First-principles data

TaNiSi in F-43m (at 10 GPa) was studied in r2SCAN, where its density of states within about 0.2 eV of the Fermi level equals 0.673 states/eV per atom, its mean Fermi velocity equals 4.109 10⁵ m/s, its Drude plasma energy (mean over directions) equals 4.921 eV and its resistivity times mean free path, ρλ (mean over directions) equals 9.079 10⁻¹⁶ Ω m².